Simulation summary

HfZr2SiO8 in C2/m | HSE06@PBE | computed minimum direct energy gap: 4.413 eV